DFT results

When HfNiAgAl (F-43m) (in the unit cell of TiNiAgAl) is calculated with DFT-LDA, the average DOS within approximately ±0.2 eV of the Fermi level is 0.348 states/eV per atom, the mean carrier speed at the Fermi energy is 3.114 10⁵ m/s and the highest spin magnetic moment among all atomic sites is 0.000 μ_B.